DFT results

## amorphous ternary oxide containing indium and zinc in a mole ratio of 5 to 1, O atom (of a hydroxyl; neighbours In at 2.12 Å (which has 5 O), In at 2.21 Å (6 O); H at 0.993 Å; 0.99 Å from the defect) at interstitial H (charge +1; as a hydroxyl; nearest metals In at 2.6 Å, In at 2.7 Å, In at 2.8 Å, In at 2.9 Å and In at 3.1 Å)
HSE06 ΔSCF on r²SCAN geometries results
remark: a learned potential made the glass; without the cell's charged background, about 0.2 eV higher per unit of positive charge
O 1s core-level binding energy shift relative to the O average in the defect-free film: 1.24 eV

## unsaturated bond on a Ga atom bonded to three N atoms, close to the interface of Al2O3 on Al0.25Ga0.75N(0001), 0.9 Å into the Al0.25Ga0.75N from interface 1, the Ga face, (0001), of Al0.25Ga0.75N against Al2O3, total charge 0, reaction: Ga• + HCl → Ga-Cl + H
r²SCAN+rVV10 results
remark: one path at one site in one model; not checked against measurements
asymptotic reaction energy (separated reactants to separated products): 1.21 eV